Simulation summary

| Formula | Space group | System | Functional | IP [eV] |
|---|---|---|---|---|
| HLiTe | Pmc21, No. 26 | (110)-oriented surface, film thickness 11.2 Å | DFT-LDA | 5.05 |